Computed values

Ni5Cr (Cmmm, #65) by DFT (r2SCAN) (remark: metallic, and in good metals electrons carry most of the heat) => bulk-to-shear modulus ratio 1.90, P-wave velocity V_P 6.15 km s⁻¹, shear sound velocity 3.42 km s⁻¹, mean sound velocity v_m 3.81 km s⁻¹, Debye temperature θ_D 513 K, amorphous limit of the lattice thermal conductivity 1.5 W/m-K
In2AgAsTe2 (I-4m2, #119) by r2SCAN+rVV10 => bulk-to-shear modulus ratio 2.96, P-wave velocity V_P 3.50 km s⁻¹, shear sound velocity 1.69 km s⁻¹, mean sound velocity v_m 1.90 km s⁻¹, Debye temperature θ_D 179 K, amorphous limit of the lattice thermal conductivity 0.38 W/m-K
C7H14Cl2N4O2Zn (P-1, #2) by r2SCAN+rVV10 => bulk-to-shear modulus ratio 2.26, P-wave velocity V_P 3.22 km s⁻¹, shear sound velocity 1.70 km s⁻¹, mean sound velocity v_m 1.90 km s⁻¹, Debye temperature θ_D 263 K, amorphous limit of the lattice thermal conductivity 0.79 W/m-K
Ga2Au4Sr3 (C2/m, #12) by DFT (r2SCAN) (remark: metallic, and in good metals electrons carry most of the heat) => bulk-to-shear modulus ratio 2.80, P-wave velocity V_P 3.02 km s⁻¹, shear sound velocity 1.49 km s⁻¹, mean sound velocity v_m 1.67 km s⁻¹, Debye temperature θ_D 171 K, amorphous limit of the lattice thermal conductivity 0.39 W/m-K